Formula  Symmetry  Functional  Result
C12H16N3O2  C2/c  r2SCAN+rVV10  mean C Bader volume 9.0 Å³; mean H Bader volume 6.3 Å³; mean O Bader volume 15.9 Å³; mean N Bader volume 11.7 Å³
Li4V2F9  P-3c1  r2SCAN+U  mean Li Bader volume 2.9 Å³; mean V Bader volume 8.7 Å³; mean F Bader volume 13.5 Å³